{"compound": "wurtzite CdS", "space_group": "P63mc", "experimental value": "formation enthalpy -149 kJ/mol, or -0.772 eV/atom (298 K)", "method": "PET-MAD-S 1.6 (machine-learned potential)", "heat of formation [eV per atom]": -0.83}
{"compound": "β-Ge3N4(0001) surface", "space_group": "P6_3/m, No. 176", "system": "7.8 Å thin film", "method": "PET-MAD-S 1.6 (machine-learned potential)", "surface energy [J/m^2]": 2.27}
{"compound": "β-FeB", "experimental value": "formation enthalpy -17 kcal/mol (298 K)", "method": "MACE-MPA-0 (machine-learned potential)", "heat of formation [eV per atom]": -0.39}
{"compound": "VTiO4", "space_group": "P-42_1m, No. 113", "method": "r2SCAN+D3(BJ)-ATM", "DOS near EF (about ±0.4 eV) [states/eV per atom]": 0.351, "degree of spin polarisation around EF [%]": 99.51, "maximum local spin moment [μB]": 0.805}